DFT results

We ran PBEsol+D4 on nitrogen monosulfide [P2_1/c, No. 14] (external pressure of 3 GPa) (remark: doubtful: a label or description may not fit the structure that was computed) and found that its calculated minimum direct energy gap is 1.730 eV.
When MgY4Se7 [Cm] is calculated with HSE06, the calculated minimum direct energy gap is 1.930 eV.
We ran HSE06 on IrPS [P2_13, No. 198] (+2.4% [001] uniaxial strain) and found that its calculated minimum direct energy gap is 3.129 eV, its elastic strain energy is 11.72 meV/atom and its uniaxial stress σ (positive in tension) is 10.26 GPa.
We ran HISS on Cd2Pb2S3Te [Pm, No. 6] and found that its calculated minimum direct energy gap is 2.296 eV, its directionally averaged hole effective mass (harmonic mean) is 0.593 m_0, its G_VRH is 10.28 GPa, its Young's modulus (Voigt–Reuss–Hill average) is 28.20 GPa, its Poisson's ratio (Voigt–Reuss–Hill average) is 0.371 and its polycrystalline longitudinal sound velocity is 2.902 km s⁻¹.
We ran HSE06 on PbK2Sb2 [Ibam, No. 72] and found that its calculated minimum direct energy gap is 0.767 eV.
When stannite Cu2CdSnS4 [I-42m] (+2.4% uniaxial strain along [001]) is calculated with PBE0, the calculated minimum direct energy gap is 1.879 eV, the elastic strain energy is 1.702 meV/atom and the uniaxial stress σ (positive in tension) is 1.091 GPa. In experiments on unstrained Cu2CdSnS4 (tetragonal, I-42m), the band gap is 1.4 eV.
When AgBS2 [C2/c, No. 15] (ε_biax = -3% in the (001) plane, all other strains zero) is calculated with MS1, the calculated minimum direct energy gap is 2.110 eV.
We ran HSE06 on Pb3SnSe2Te2 [R3m, No. 160] and found that its calculated minimum direct energy gap is 0.676 eV.
When Li3Cl2At [Imm2, No. 44] ((001) biaxial strain, ε = -2.4%) is calculated with HSE06, the calculated minimum direct energy gap is 4.065 eV.
When BiIn3ZnTe4 [P1, No. 1] is calculated with HSEsol, the calculated minimum direct energy gap is 1.109 eV.
We ran HSE06 on FrLuSe2 [R-3m] (+0.8% biaxial strain in the (10-10) plane) and found that its calculated minimum direct energy gap is 2.644 eV.
When Al3P2As [P6_3mc, No. 186] is calculated with HSE06, the calculated minimum direct energy gap is 2.831 eV and the directionally averaged hole effective mass (harmonic mean) is 0.361 m_0.
When Zr2HfBa3O9 [P-3m1, No. 164] (sheared by +3.38% between the [0001] and [11-20] axes) is calculated with SCAN0, the calculated minimum direct energy gap is 6.052 eV.
We ran DD-r²SCANH on Li2TiF6 [P-31m] (+1.12% shear strain between [0001] and [1-100]) and found that its calculated minimum direct energy gap is 10.01 eV.
We ran DSH on SrAlSnH [P3m1] and found that its calculated minimum direct energy gap is 1.603 eV.
We ran DD-r²SCANH on SnLi2Na2O4 [C2/m, No. 12] and found that its calculated minimum direct energy gap is 5.662 eV.